Within DFT-PBE, trigonal K2Ti3Se6 (space group P-31m) is found to have a magnetic moment of 0.2 μB per atom.
Within r²SCAN+U, orthorhombic Rb2CuCoF6 (space group Cmmm) is found to have a magnetic moment of 0.0 μB per atom.
Within DFT (r2SCAN), Zr3Ti2Sn3C (space group P63/mcm) is found to have a magnetic moment of 0.0 μB per atom.
Within r²SCAN+U, cubic Rb2MnVCl6 (space group Fm-3m) is found to have a magnetic moment of 0.8 μB per atom.
Within DFT (r2SCAN), hexagonal Sm3Y3MoTe2 (space group P-62m) (remark: 4f moments left out; the magnetic order is undecided) is found to have a magnetic moment of 0.1 μB per atom.
tetragonal CaRuRhP2 (space group P4/nmm) was studied in DFT (r2SCAN) (remark: the magnetic order is undecided), where its magnetic moment equals 0.1 μB per atom.
Within r²SCAN+D4, orthorhombic CNBr (space group Pmmn) is found to have a magnetic moment of 0.0 μB per atom.
trigonal HfMoTe2S2 (space group P3m1) was studied in DFT (r2SCAN), where its magnetic moment equals 0.0 μB per atom.
Within DFT (r2SCAN), monoclinic CoFeO(PO4) (space group C2/c) is found to have a magnetic moment of 0.0 μB per atom.
Within DFT (r2SCAN), rhombohedral Cd3SeO6 (space group R3) is found to have a magnetic moment of 0.0 μB per atom.
Within hybrid DFT (HSE06), monoclinic Ba2YAg5S6 (space group C2/m) is found to have a magnetic moment of 0.0 μB per atom.
Within DFT (r2SCAN), Rh2Pt5B (space group P3m1) is found to have a magnetic moment of 0.0 μB per atom.
Within HSEsol, orthorhombic Cs2AgBi (space group Cmme) is found to have a magnetic moment of 0.0 μB per atom.
tetragonal MnReF6 (space group I4/m) was studied in r²SCAN+U, where its magnetic moment equals 0.2 μB per atom.
Within DFT-PBE, trigonal LiRh2SbO6 (space group P312) is found to have a magnetic moment of 0.0 μB per atom.
GdCu4Au (space group F-43m) was studied in DFT (r2SCAN), where its magnetic moment equals 1.2 μB per atom.